First-principles data

baddeleyite-type HfO₂, aluminum atom occupying a hafnium lattice site neighboring interstitial hydrogen, charge -1, spin 1/2, about C1 symmetry, nucleus: Hf with 7 O at 2.05 to 2.24 Å, 3.43 Å from the atom with the most spin / PBEsol on HSE06 geometries (remark: this charge is never the stable one) / spin density integrated over the atom's Voronoi cell: 0.036 electrons
diamond cubic Si (Fd-3m), Au on Si's site next to interstitial C, charge 0, spin 3/2, about Cs symmetry, nucleus: Si with 3 Si at 2.38 to 2.39 Å and 1 Au at 2.53 Å, 5.66 Å from the atom with the most spin / hybrid DFT (HSE06) (remark: a state with opposed spins is lower; the ground state is unsure) / spin density integrated over the atom's Voronoi cell: 0.084 electrons / Ns↑ − Ns↓ in the atom's PAW sphere: 0.005 electrons / PAW-sphere p spin population of the atom: 0.023 electrons / integrated d spin density inside the atomic PAW sphere: 0.005 electrons
4H-SiC (P63mc), Cr on Si's site, 4H polytype, charge 0, spin 1, on the quasi-cubic site of Si, about C3v symmetry, nucleus: Cr with 4 C at 1.94 to 1.97 Å, part of the defect and with the most spin / PBEsol on HSE06 geometries / spin density integrated over the atom's Voronoi cell: 1.954 electrons
beta-Si₃N₄, carbon atom occupying a silicon lattice site neighboring an oxygen atom occupying a nitrogen lattice site, charge 0, spin 1/2, on the N site with 3 Si at a mean 1.73 Å, about Cs symmetry, nucleus: Si with 4 N at 1.72 to 1.76 Å, 2.72 Å from the atom with the most spin, mean of 2 alike / hybrid DFT (HSE06) / spin density integrated over the atom's Voronoi cell: 0.011 electrons / Ns↑ − Ns↓ in the atom's PAW sphere: 0.004 electrons / PAW-sphere p spin population of the atom: 0.004 electrons / integrated d spin density inside the atomic PAW sphere: 0.002 electrons